Computed values

formula & symmetry & functional & result \\
\hline
Cu4AuGa & Pmmn & r2SCAN meta-GGA & elastic constant (C44) 23.3 GPa; elastic constant (C55) 71.4 GPa; elastic constant (C66) 68.2 GPa \\
MnCu$_{5}$Zn$_{6}$ intermetallic & Immm, No. 71 & r2SCAN meta-GGA & elastic constant (C11) 161 GPa; elastic constant (C12) 117 GPa; elastic constant (C13) 92.4 GPa; elastic constant (C22) 135 GPa; elastic constant (C23) 121 GPa; elastic constant (C33) 161 GPa \\
rubidium iodide RbI$_{3}$ & Pnma, No. 62 & r2SCAN+rVV10 & elastic constant (C44) 4.1 GPa; elastic constant (C55) 8.5 GPa; elastic constant (C66) 6.4 GPa \\
NiTa2O6 & P42/mnm & r2SCAN+U & elastic constant (C11) 268 GPa; elastic constant (C12) 178 GPa; elastic constant (C13) 153 GPa; elastic constant (C33) 407 GPa; elastic constant (C44) 89.5 GPa; elastic constant (C66) 197 GPa \\
yttrium silver tungsten oxide YAgW$_{2}$O$_{8}$ & P-1, No. 2 & r2SCAN meta-GGA & elastic constant (C24) 15.1 GPa; elastic constant (C25) -22.4 GPa; elastic constant (C26) -13.0 GPa; elastic constant (C34) 8.8 GPa; elastic constant (C35) -6.8 GPa; elastic constant (C36) -4.8 GPa \\
TiCu4 & Pnma & r2SCAN meta-GGA & elastic constant (C44) 36.3 GPa; elastic constant (C55) 52.1 GPa; elastic constant (C66) 44.7 GPa \\
PdSeO4 & C2/c & r2SCAN meta-GGA & elastic constant (C46) 1.7 GPa \\
BiMnS2Br & C2/m & r2SCAN meta-GGA & elastic constant (C46) 7.2 GPa \\
calcium yttrium palladium oxide CaY$_{2}$PdO$_{6}$ & P2$_{1}$/c, No. 14 & r2SCAN meta-GGA & elastic constant (C46) 2.9 GPa \\
AsEuRbS$_{3}$ & P2$_{1}$/c, No. 14 & r2SCAN+rVV10 & elastic constant (C11) 47.9 GPa; elastic constant (C12) 17.2 GPa; elastic constant (C13) 16.4 GPa; elastic constant (C22) 50.6 GPa; elastic constant (C23) 21.3 GPa; elastic constant (C33) 40.8 GPa \\
Ca2Au2In & Immm & r2SCAN meta-GGA & elastic constant (C44) 17.8 GPa; elastic constant (C55) 29.4 GPa; elastic constant (C66) 38.9 GPa \\
O$_{8}$PdS$_{2}$ & C2/m, No. 12 & r2SCAN+rVV10 & elastic constant (C44) 9.8 GPa; elastic constant (C55) 21.0 GPa; elastic constant (C66) 8.3 GPa; elastic constant (C15) -7.8 GPa; elastic constant (C25) -2.0 GPa; elastic constant (C35) -10.6 GPa \\